gas-phase dissociative ionization e⁻ + SnMe3(OiPr) → SnMe3⁺ + OiPr + 2 e⁻
functional: r2SCAN-D4//ωB97X-D3(BJ)
remark: not checked against measurements
0 K thermochemical threshold energy: 9.74 eV

the gas-phase dissociative electron attachment e⁻ + ZnMe(Me-amd) → Zn(Me-amd) + CH3⁻, Me-amd: N,N'-dimethylacetamidinato
functional: ωB97M-V//ωB97X-D3(BJ)
remark: not checked against measurements
0 K thermochemical threshold energy: 3.13 eV

gas-phase negative ion formation via e⁻ + PtOF2 → PtOF + F⁻
functional: CCSD(T)//ωB97X-D3(BJ)
remark: not checked against measurements; a ground state's spin is unsure
0 K thermochemical threshold energy: -0.68 eV

gas-phase dissociative electron attachment e⁻ + SnEtCl3 → SnCl3 + C2H5⁻
functional: r2SCAN-D4//ωB97X-D3(BJ)
remark: not checked against measurements
0 K thermochemical threshold energy: 2.89 eV

electron-impact fragmentation of GeCl2(OH) gas into the cation GeCl(OH)⁺ and the atomic anion Cl⁻
functional: CCSD(T)//ωB97X-D3(BJ)
remark: not checked against measurements
0 K thermochemical threshold energy: 8.28 eV

reaction NiCl2(C2H4)(g) + e⁻ → NiCl(C2H4)⁻(g) + Cl(g)
functional: r2SCAN-D4//ωB97X-D3(BJ)
remark: not checked against measurements; the double hybrid and the other functionals disagree
0 K thermochemical threshold energy: 1.08 eV

the gas-phase dissociative electron attachment e⁻ + SiH2(vinyl) → SiH(vinyl) + H⁻
functional: PBE0-D3(BJ)//ωB97X-D3(BJ)
remark: not checked against measurements
0 K thermochemical threshold energy: 2.33 eV

the gas-phase ion-pair formation e⁻ + RuH(PF3)4 → Ru(PF3)4⁺ + H⁻ + e⁻
functional: r2SCAN-D4//ωB97X-D3(BJ)
remark: not checked against measurements
0 K thermochemical threshold energy: 9.60 eV

gas-phase dissociative ionization e⁻ + TiCl3(NHMe) → TiCl3 + NHMe⁺ (rearranged) + 2 e⁻
functional: r2SCAN-D4//ωB97X-D3(BJ)
remark: not checked against measurements
0 K thermochemical threshold energy: 9.53 eV

gas-phase dissociative ionization e⁻ + TaCl2(NMe2) → TaCl2⁺ + NMe2 + 2 e⁻
functional: B2GP-PLYP-D3(BJ)//ωB97X-D3(BJ)
remark: not checked against measurements; a ground state's spin is unsure
0 K thermochemical threshold energy: 11.88 eV

gas-phase ion-pair formation e⁻ + AuMe(PF3) → Au(PF3)⁺ + CH3⁻ + e⁻
functional: r2SCAN-D4//ωB97X-D3(BJ)
remark: not checked against measurements
0 K thermochemical threshold energy: 10.68 eV

gas-phase ion-pair formation e⁻ + Ir(hfac)(C2H4)2 → Ir(C2H4)2⁺ + hfac⁻ + e⁻, hfac: hexafluoroacetylacetonato
functional: PBE0-D3(BJ)//ωB97X-D3(BJ)
remark: not checked against measurements; a ground state's spin is unsure
0 K thermochemical threshold energy: 7.50 eV

gas-phase dissociative ionization e⁻ + AsH2(vinyl) → AsH2 + C2H3⁺ + 2 e⁻
functional: CCSD(T)//ωB97X-D3(BJ)
remark: not checked against measurements
0 K thermochemical threshold energy: 11.63 eV

gas-phase ion-pair formation e⁻ + Si2Me6 → SiMe2(SiMe3)⁺ + CH3⁻ + e⁻
functional: PBE0-D3(BJ)//ωB97X-D3(BJ)
remark: not checked against measurements
0 K thermochemical threshold energy: 9.77 eV

the gas-phase dissociative electron attachment e⁻ + SnMe3(Me-amd) → SnMe3⁻ + Me-amd, Me-amd: N,N'-dimethylacetamidinato
functional: ωB97M-V//ωB97X-D3(BJ)
remark: not checked against measurements
0 K thermochemical threshold energy: 1.58 eV

gas-phase dissociative electron attachment e⁻ + RhCp(CO)(SMe2) → Rh(CO)(SMe2)⁻ + Cp
functional: ωB97M-V//ωB97X-D3(BJ)
remark: not checked against measurements
0 K thermochemical threshold energy: 2.62 eV